First-principles data

At the ωB97M-V/SMD//B3LYP-D4 level, the second intermediate in the aqueous cleavage of the Ge-O bond of Ge(OH)3-OGe(OH)3 (a cluster model of GeO2) by H2SO4 (3 further explicit waters, etchant at 1 mol/L, its parts already together, associative path; at this point: adduct) shows a Ge-O Wiberg bond order (bond to the leaving group) of 0.45, an intrinsic atomic orbital charge on the central Ge of 1.76 e and an intrinsic atomic orbital charge on the leaving O of -0.79 e.

According to DD-RSH-CAM, silver on the gallium site in zinc-blende GaAs (space group F$\bar{4}$3m) (remark: a further charge may be stable) has a highest stable charge of 0.00 e and a lowest stable charge of -2 e.

According to r2SCAN, a Zn atom (bonded to 4 O; 3.08 Å from the defect) at an O vacancy holding one H (charge +1; as H on metal; the missing O was bonded to 1 In and 2 Ga; nearest metals In at 1.9 Å, Ga at 2.4 Å, Ga at 2.7 Å, Zn at 3.2 Å and Zn at 3.3 Å) in amorphous In-Ga-Zn oxide (In:Ga:Zn = 2:1:1) (remark: not checked against measurements; a learned potential made the glass; without the cell's charged background, about 0.2 eV higher per unit of positive charge; with the core hole its sign may differ) has an initial-state Zn 1s binding-energy shift (relative to its element's mean in the defect-free film) of -0.33 eV and an initial-state Zn 1s binding-energy shift (relative to the same atom without the defect) of -0.10 eV.

At the ωB97M-V//ωB97X-D3(BJ) level, electron-impact cracking of AlH$_{2}$I gas to AlH$_{2}$⁺ + I + 2e⁻ (remark: not checked against measurements) shows a thermochemical threshold energy at 0 K of 10.58 eV.

According to rev-vdW-DF2//r²SCAN+rVV10, pyridine adsorbed on bare monoclinic ZrO2(-111) (coverage 0.75 per nm², intact) has an adsorption energy (negative if bound) of -1.27 eV.

At the LAK on r²SCAN geometries level, an O atom (bonded to 1 In, 1 Ga and 1 Zn; 1.64 Å from the defect) at interstitial H (charge +1; as a hydroxyl; nearest metals Ga at 2.4 Å, In at 2.6 Å, In at 2.6 Å, Zn at 2.7 Å and In at 2.8 Å) in amorphous mixed oxide of indium, gallium and zinc in the atomic proportions 3:1:2 (remark: such values missed their lab check; a learned potential made the glass) shows a quadrupole coupling C_Q of ¹⁷O of 4.03 MHz.

According to transition-state theory on rev-vdW-DF2//r²SCAN+rVV10, (benzene)(1,3-cyclohexadiene)ruthenium adsorbed on clean Pt(111) surface (1.07 nm² cell) (remark: this method missed its lab check on desorption; a lower, reacted state exists; its electronic state is in doubt) has a Arrhenius activation energy of molecular desorption (250 °C) of 1.34 eV, a log10 of the rate constant of molecular desorption in s⁻¹ (150 °C) of 2.7, a log10 of the rate constant of molecular desorption in s⁻¹ (250 °C) of 5.8, a log10 of the rate constant of molecular desorption in s⁻¹ (350 °C) of 7.9 and a log10 of the rate constant of molecular desorption in s⁻¹ (450 °C) of 9.3.

According to r²SCAN with a full core hole, an O atom (neighbours Ga at 1.84 Å (which has 5 O), In at 2.10 Å (5 O), In at 2.15 Å (6 O)) in low-density a-InGaZnO$_{4}$ model with ρ = 5.53 g·cm⁻³ (defect-free, quenched sample 2, 1 eV broadening, energy scale calibrated to ZnO's measured peak) (remark: such values missed their lab check; a learned potential made the glass) has a peak energy of the O K-edge absorption (5th of 5 peaks) of 547.0 eV.